r2SCAN+rVV10 predicts that a neutral Co_Cu center (next to 3 Al, 2 Co, 2 Cu and 2 Ti) in intermetallic Ti2CoCu3Al2 (Pm, monoclinic) (periodic cell with 32 atoms) has a density of states N(E) averaged over approximately EF ± 0.4 eV of 0.660 states/eV per atom.
r²SCAN gives a neutral Pd-on-Ni antisite (next to 4 Ni and 8 Pd) in Co2Pd5Ni5 (C2/m) (36-atom cell) a density of states N(E) averaged over approximately EF ± 0.4 eV of 0.958 states/eV per atom, a DOS spin polarization near EF of -71.63 %, a total magnetic moment per cell of 28.17 Bohr magnetons and a largest atomic spin magnetic moment of 2.100 Bohr magnetons.
MS-B86bl gives Ca2Mg3La (P4/mmm) a density of states N(E) averaged over approximately EF ± 0.4 eV of 0.911 states/eV per atom.
r²SCAN gives strontium tin oxide (Sr6Sn2O) (P-3m1, trigonal) (remark: doubtful: the average over energy may be far from the value at the Fermi level itself, and can even change the other way) a density of states N(E) averaged over approximately EF ± 0.4 eV of 0.211 states/eV per atom.
rev-vdW-DF2 predicts that a Sn_In center in intermetallic Sc3Rh2In3 (P-62m, hexagonal) (substitution level 1/9) has a density of states N(E) averaged over approximately EF ± 0.4 eV of 0.622 states/eV per atom.
SG4 gives a Ca_Sn center in zeta′-Au5Sn (substitution level 1/4) a density of states N(E) averaged over approximately EF ± 0.4 eV of 0.290 states/eV per atom.
MS1 predicts that a neutral O interstitial in NbWCo4 (P-3m1) (36-atom cell) has a density of states N(E) averaged over approximately EF ± 0.4 eV of 1.181 states/eV per atom.
r2SCAN+rVV10 predicts that a neutral Va_Te center (site 4 of 4) in niobium tungsten telluride (NbWTe4) (P-3m1, trigonal) (periodic cell with 48 atoms) (remark: doubtful: the cells may differ in a second way, such as a distortion that only some of them made, so their differences needn't come from the stated change) has a density of states N(E) averaged over approximately EF ± 0.4 eV of 0.319 states/eV per atom.